DFT results

Crystal & System & Method & Remark & Peak value of the total electron ionisation cross-section Q_ion [Å²] & Energy of the electron-impact ionisation cross-section maximum [eV] \\
\hline
gaseous TaCl3(OtBu) & name: (tert-butoxo)trichlorotantalum & binary-encounter-Bethe (BEB) theory on Hartree-Fock orbitals with an ωB97M-V threshold & not checked against measurements; Hartree-Fock's electronic state may differ from DFT's & 24.1 & 76 \\
gaseous Ca(OH)2 & name: dihydroxocalcium & binary-encounter-Bethe (BEB) theory on Hartree-Fock orbitals with an ωB97M-V threshold & not checked against measurements & 7.29 & 77 \\
gaseous ZnMeBr & name: bromo(methyl)zinc & binary-encounter-Bethe (BEB) theory on Hartree-Fock orbitals with an ωB97M-V threshold & not checked against measurements & 10.1 & 68 \\
gaseous Ru(OH)4 & name: tetrahydroxoruthenium & binary-encounter-Bethe (BEB) theory on Hartree-Fock orbitals with an ωB97M-V threshold & not checked against measurements; Hartree-Fock's electronic state may differ from DFT's & 11.4 & 97 \\
gaseous B(SiH3)Cl2 & name: dichloro(silyl)borane & binary-encounter-Bethe (BEB) theory on Hartree-Fock orbitals with an ωB97M-V threshold & not checked against measurements & 11.9 & 68 \\
gaseous GaMe2(dmae) & name: (2-dimethylaminoethoxo)dimethylgallium & binary-encounter-Bethe (BEB) theory on Hartree-Fock orbitals with an ωB97M-V threshold & not checked against measurements & 22.3 & 80 \\
gaseous SiH(OMe)3 & name: trimethoxysilane & binary-encounter-Bethe (BEB) theory on Hartree-Fock orbitals with an ωB97M-V threshold & not checked against measurements & 15.5 & 84 \\
gaseous TiCp(OH) & name: (cyclopentadienyl)(hydroxo)titanium & binary-encounter-Bethe (BEB) theory on Hartree-Fock orbitals with an ωB97M-V threshold & not checked against measurements; Hartree-Fock's electronic state may differ from DFT's & 16.3 & 76 \\
gaseous Zr(NCO)4 & name: tetrakis(isocyanato)zirconium & binary-encounter-Bethe (BEB) theory on Hartree-Fock orbitals with an ωB97M-V threshold & not checked against measurements; Hartree-Fock's electronic state may differ from DFT's & 18.9 & 96 \\
gaseous SbCl3(OH2) & name: aquatrichloroantimony & binary-encounter-Bethe (BEB) theory on Hartree-Fock orbitals with an ωB97M-V threshold & not checked against measurements & 15.2 & 71 \\
gaseous NF3 & name: nitrogen trifluoride & binary-encounter-Bethe (BEB) theory on Hartree-Fock orbitals with an ωB97M-V threshold & not checked against measurements & 4.43 & 127 \\
gaseous AlBrI2 & name: bromodiiodoaluminium & binary-encounter-Bethe (BEB) theory on Hartree-Fock orbitals with an ωB97M-V threshold & not checked against measurements & 16.5 & 56 \\